* K₂Cu₂Te₅ [Cmcm]: r2SCAN+rVV10 sunlight absorbed by an opaque piece 66 %, daylight through a 10 nm film 39 %, width of hyperbolic range 0.00 eV, mean interband ε2 from 800 to 2500 nm 7.9
* MgPt₂RhO₆ [Cmmm]: r²SCAN magnetisation 0.039 T, spin polarisation at Fermi level -88 %
* V₃InC₂ [P6₃/mmc]: r²SCAN bulk modulus 179 GPa
* SrRuIrAs₂ [I4̄m2]: r²SCAN (remark: metallic, and in good metals electrons carry most of the heat) electronic thermal conductivity by Wiedemann Franz at 300 K 14 W/(m K), bulk over shear modulus 2.54, longitudinal sound speed 4.02 km/s, transverse sound speed 2.04 km/s, mean sound speed 2.29 km/s, Debye temperature 250 K, minimum lattice thermal conductivity 0.61 W/(m K)
* La2Cu2GeSi [P-6m2]: r²SCAN (remark: metallic, and in good metals electrons carry most of the heat) electronic thermal conductivity by Wiedemann Franz at 300 K 13 W/(m K), bulk over shear modulus 1.78, longitudinal sound speed 4.81 km/s, transverse sound speed 2.73 km/s, mean sound speed 3.03 km/s, Debye temperature 323 K, minimum lattice thermal conductivity 0.73 W/(m K)
* ordered Na₀.₆₂₅Li₀.₃₇₅Br [R3̄m]: r²SCAN nearest neighbours (Li–Br) 2.82 Å, nearest neighbours (Na–Br) 2.89 Å
* GdYO₂ [P6₃/mmc]: r²SCAN volume 18.3 Å³ per atom
* Ba₅Au₂Ga₂ [Cmce]: r²SCAN states at the Fermi level per eV per atom of its element (Ba 5d) 0.83, states at the Fermi level per eV per atom of its element (Au 5d) 0.038, states at the Fermi level per eV per atom of its element (Ga 4s) 0.034, states at the Fermi level per eV per atom of its element (Ga 4p) 0.73
* SnIrSe₄ [C2/m]: r2SCAN+rVV10 bulk modulus 49 GPa
* NH4PbCl3 [R3]: r²SCAN mean Bader basin volume (N) 17.0 Å³, mean Bader basin volume (H) 3.1 Å³, mean Bader basin volume (Pb) 24.9 Å³, mean Bader basin volume (Cl) 34.8 Å³
* MnSiON [Pca2₁]: r²SCAN mean Bader basin volume (Mn) 9.8 Å³, mean Bader basin volume (Si) 9.4 Å³, mean Bader basin volume (O) 12.4 Å³, mean Bader basin volume (N) 13.2 Å³
* Cs4Zr3Se14 [C2/c]: r2SCAN+rVV10 shifted to the HSE06 gap refractive index at 589 nm (at 7° from c) 2.63, refractive index at 589 nm (along b) 2.70, refractive index at 589 nm (nearly perpendicular to the bc plane) 3.11
* Bi₆AtO₁₂ [R3̄]: r2SCAN+rVV10 mean Bader charge (Bi) 1.96 e, mean Bader charge (At) 2.98 e, mean Bader charge (O) -1.23 e
* HfCu2Zn5 [Immm]: r²SCAN states at Fermi level with spin-orbit coupling 0.27 per eV per atom, cohesive energy with spin-orbit coupling 2.78 eV/atom
* Ir₅Ga [Cmmm]: r²SCAN mean Bader charge (Ir) -0.19 e, mean Bader charge (Ga) 0.94 e
* KSb4F13 [I-4]: r²SCAN formation energy -2.59 eV per atom